{"compound": "Cu", "space_group": "Fm-3m", "system": "cleavage through a sheet of P on Cu sites in the (111) plane, 4.52 P per nm² or 1 per 4 primitive cells of the plane, neutral cell, cut between atomic planes 2.06 Å apart", "method": "RPBE on rescaled r²SCAN geometries", "remark": "the same calculation in r2SCAN missed its lab check", "relaxed ΔW_sep per P atom (bulk-to-surface E_seg, negative if embrittling) [eV]": -0.73, "relaxed (W_sep − W_sep,pure)/W_sep,pure [%]": -22.4}
{"compound": "Si", "space_group": "Fd3̄m", "system": "(111) cleavage through a layer of substitutional P on Si sites, 1 P per 4 primitive in-plane unit cells (planar density 1.95 × 10¹⁴ cm⁻²), electrically neutral cell, fracture plane between layers initially 2.36 Å apart", "method": "r²SCAN+rVV10 on r²SCAN geometries", "remark": "not checked against measurements; may depend on the slab's thickness; less certain, as the guest may lift the face's reconstruction", "relaxed ΔW_sep per P atom (bulk-to-surface E_seg, negative if embrittling) [eV]": -1.40, "relaxed (W_sep − W_sep,pure)/W_sep,pure [%]": -13.3, "relaxed work of separation W_sep (both surfaces combined) [J m-2]": 2.86}